{"formula": "free-standing Hf0.5Zr0.5O2 slab (parent phase: antipolar orthorhombic Pbca, orientation: (100), cation layers: 6)", "case": "Miller indices referred to a 10.0 × 5.2 × 5.1 Å cell, alternating Hf and Zr planes, 2 HCl adsorbed per 27 Å² cell on each surface", "xc": "PBEsol on r2SCAN+rVV10 geometries", "remark": "not checked against measurements; sensitive to the arrangement of H", "unsigned vacuum potential jump ΔV_vac between opposite faces [eV]": 0.00}